Computed values

1. CuBS2 (I-42d), Ta substituting for Cu, 1 in 8: PET-OMat-S (machine-learned potential) substitution energy E_sub 3.82 eV
2. D022 TaAl3 (I4/mmm), Nb substituting for Ta, 1 in 9: MACE-MPA-0 (machine-learned potential) substitution energy E_sub -0.45 eV
3. rock-salt indium phosphide, Zr substituting for In, substitution level 1/16: SCAN+rVV10 (remark: doubtful: it includes the strain energy of another functional's geometry) substitution energy E_sub -2.39 eV
4. Zr4NiGa (I422), Mn substituting for Ni, 1 in 4: r2SCAN meta-GGA (remark: doubtful) substitution energy E_sub 0.70 eV
5. Ba2Mg6In (C2/m), Sr substituting for Ba, 1 in 8: r2SCAN meta-GGA substitution energy E_sub 0.01 eV
6. PbGeTeO6 (P312), V substituting for Te, 1 in 6: PET-MAD-S 1.6 (machine-learned potential) substitution energy E_sub -3.82 eV
7. Hf₂Zr₂N₃ (P-1, #2), C substituting for N (next to 2 Hf and 4 Zr), substitution level 1/12: MACE-MPA-0 (machine-learned potential) substitution energy E_sub 1.56 eV
8. Rh2Al5 (P63/mmc), Ti substituting for Rh (12-fold site), 1 in 8: WC (remark: doubtful: it includes the strain energy of another functional's geometry) substitution energy E_sub 2.68 eV
9. Y₂TaNbO₈ (Cm, #8), Mo substituting for Ta, substitution level 1/4: DFT (PBEsol) substitution energy E_sub 3.90 eV
10. SrCuAs (P63/mmc), Pd substituting for Cu, 1 in 8: PET-OMAD-S+D3(BJ) (machine-learned potential) substitution energy E_sub -0.41 eV
11. InGa2AlSe4 (P3m1), Zn substituting for Al (next to 1 In and 3 Se), 1 in 6: rVV10 substitution energy E_sub 0.59 eV
12. CrNiF₆ (R-3, #148), O substituting for F, substitution level 1/24: r2SCAN meta-GGA substitution energy E_sub 1.89 eV
13. ScAsTe (P4/nmm, #129), Si substituting for As, substitution level 1/8: optB86b-vdW (remark: doubtful: it includes the strain energy of another functional's geometry) substitution energy E_sub 0.58 eV
14. β-Ga2Se3 (Cc), Cl substituting for Se (site 2 of 3), 1 in 30: HSE06 hybrid DFT (remark: doubtful: it includes the strain energy of another functional's geometry) substitution energy E_sub 1.45 eV
15. Mg₂ZnWO₆ (R3, #146), Ca substituting for Mg (site 2 of 2), substitution level 1/8: r2SCAN meta-GGA (remark: doubtful) substitution energy E_sub -0.41 eV
16. MgTiNi4 (F-43m), Au substituting for Ni, 1 in 16: DFT (PBEsol) substitution energy E_sub 0.45 eV
17. TiMoSe3Te (P3m1), P substituting for Se (site 2 of 3), 1 in 12: DFT-LDA (remark: doubtful: it includes the strain energy of another functional's geometry) substitution energy E_sub 1.04 eV
18. LaAgCdP2 (P3m1), Mg substituting for Ag, 1 in 9: DFT (PBEsol) (remark: doubtful) substitution energy E_sub -0.53 eV
19. RuNbO₄ (P-42₁m, #113), F substituting for O (next to 1 Nb and 2 Ru), substitution level 1/16: r2SCAN meta-GGA substitution energy E_sub -0.20 eV
20. FeSi (Pm-3m), As substituting for Si, 1 in 16: AM05 (remark: doubtful: it includes the strain energy of another functional's geometry) substitution energy E_sub 2.18 eV
21. A15 V3As (Pm-3n), W substituting for V, 1 in 24: HSE06 hybrid DFT (remark: doubtful: it includes the strain energy of another functional's geometry) substitution energy E_sub 0.90 eV
22. CaPtGeSi₂ (I4mm, #107), As substituting for Ge, substitution level 1/9: HSE06 hybrid DFT substitution energy E_sub -0.22 eV
23. BaLaSi₂ (P2₁/m, #11), Sr substituting for Ba, substitution level 1/8: r2SCAN+SOC (remark: doubtful: it includes the strain energy of another functional's geometry) substitution energy E_sub 0.04 eV
24. Ba₂TiSnO₆ (Amm2, #38), Sr substituting for Ba, substitution level 1/6: DFT (PBEsol) substitution energy E_sub 0.06 eV